At the r2SCAN meta-GGA level, an O atom (bonded to 2 In and 2 Zn; 3.26 Å from the defect) at an O vacancy (charge 0; the missing O was bonded to 3 In; nearest metals In at 1.8 Å, In at 2.3 Å, In at 2.3 Å, Ga at 3.6 Å and Zn at 3.6 Å) in low-density non-crystalline InGaZnO4 (mass density 5.53 g/cm³) (remark: not checked against measurements; a learned potential made the glass; with the core hole its sign may differ) shows an initial-state O 1s core-level binding energy shift relative to the O average in the defect-free film of 0.42 eV and an initial-state oxygen 1s core-electron binding energy minus that of the same atom without the defect of 0.21 eV.